DFT results

r2SCAN and HSE06 predicts that MgZn2MnS4 in I-42m has a clamped-ion dielectric permittivity ε(∞) of 4.71, an ionic dielectric constant ε_ion of 2.92, an index of refraction (n) of 2.17, a Δn of 0.005, a normal-incidence reflectance below the band gap of 0.136 and an electronic polarizability of 22.1 Å³ per formula unit.
hybrid DFT (HSE06) gives BaSrSiO4 in P2_12_12_1 a clamped-ion dielectric permittivity ε(∞) of 3.14, an index of refraction (n) of 1.77, a Δn of 0.028, a normal-incidence reflectance below the band gap of 0.078 and an electronic polarizability of 10.3 Å³ per formula unit.
DFT (r2SCAN) gives Ga2SnO4 in Ama2 a clamped-ion dielectric permittivity ε(∞) of 3.93, an ionic dielectric constant ε_ion of 11.0, an index of refraction (n) of 1.98, a Δn of 0.081, a normal-incidence reflectance below the band gap of 0.108 and an electronic polarizability of 12.3 Å³ per formula unit.
r2SCAN+U and HSE06 predicts that La4Co3FeO12 in P-1 has a clamped-ion dielectric permittivity ε(∞) of 5.90, an ionic dielectric constant ε_ion of 20.8, an index of refraction (n) of 2.43, a Δn of 0.103, a normal-incidence reflectance below the band gap of 0.174 and an electronic polarizability of 34.2 Å³ per formula unit.
r2SCAN and r2SCAN+rVV10 gives SnICl in Pnma a clamped-ion dielectric permittivity ε(∞) of 6.04, an ionic dielectric constant ε_ion of 33.1, an index of refraction (n) of 2.46, a Δn of 0.369, a normal-incidence reflectance below the band gap of 0.178 and an electronic polarizability of 14.2 Å³ per formula unit.
hybrid DFT (HSE06) gives SmNbO4 in C2/c a clamped-ion dielectric permittivity ε(∞) of 4.22, an index of refraction (n) of 2.06, a Δn of 0.098, a normal-incidence reflectance below the band gap of 0.119 and an electronic polarizability of 9.60 Å³ per formula unit.
PBEsol+U predicts that Cu3GeO4 in Pmn21 has a clamped-ion dielectric permittivity ε(∞) of 8.72, an ionic dielectric constant ε_ion of 5.83, an index of refraction (n) of 2.95, a Δn of 0.733, a normal-incidence reflectance below the band gap of 0.244 and an electronic polarizability of 16.0 Å³ per formula unit.
r2SCAN and r2SCAN+rVV10 predicts that germanous oxide in Pca2_1 has a clamped-ion dielectric permittivity ε(∞) of 5.13, an ionic dielectric constant ε_ion of 5.10, an index of refraction (n) of 2.26, a Δn of 0.021, a normal-incidence reflectance below the band gap of 0.150 and an electronic polarizability of 4.36 Å³ per formula unit. As measured, GeO (amorphous) has a refractive index of 1.78.
hybrid DFT (HSE06) predicts that K4SrSi3O9 in Ama2 has a clamped-ion dielectric permittivity ε(∞) of 2.47, an index of refraction (n) of 1.57, a Δn of 0.003, a normal-incidence reflectance below the band gap of 0.049 and an electronic polarizability of 20.4 Å³ per formula unit.
DFT (r2SCAN) gives KNa2P3O9 in P-1 a clamped-ion dielectric permittivity ε(∞) of 2.30, an ionic dielectric constant ε_ion of 3.65, an index of refraction (n) of 1.52, a Δn of 0.026, a normal-incidence reflectance below the band gap of 0.042 and an electronic polarizability of 14.3 Å³ per formula unit.
hybrid DFT (HSE06) predicts that zinc-blende gallium(III) antimonide has a clamped-ion dielectric permittivity ε(∞) of 13.7, an index of refraction (n) of 3.70, a Δn of 0.000, a normal-incidence reflectance below the band gap of 0.330 and an electronic polarizability of 11.0 Å³ per formula unit. Measurements on it find an electronic permittivity of 14.4 (table mostly at 300 K) and a refractive index of 3.843 (at 10600 nm).
DFT (r2SCAN) gives cubic trihafnium tetranitride a clamped-ion dielectric permittivity ε(∞) of 10.1, an ionic dielectric constant ε_ion of 30.9, an index of refraction (n) of 3.18, a Δn of 0.000, a normal-incidence reflectance below the band gap of 0.272 and an electronic polarizability of 13.5 Å³ per formula unit.